First-principles data

Task: estimate the r2SCAN+rVV10 result for Rb6I2Cl3 (C2/m, No. 12).
Answer: nearest neighbours (Rb–Cl) 3.30 Å and nearest neighbours (Rb–I) 3.59 Å

Task: estimate the r2SCAN meta-GGA result for Ba4AgIn2 (I4/mmm, No. 139).
Answer: nearest neighbours (Ba–Ag) 3.64 Å and nearest neighbours (Ba–In) 3.64 Å